Simulation summary

[r2SCAN meta-GGA] perovskite gadolinium orthogallate, (1 0 0)-oriented surface (remark: about 0.7 eV less on a face of like energy): semilocal ionization energy = 6.95 eV, electron affinity χ from a semilocal functional = 2.30 eV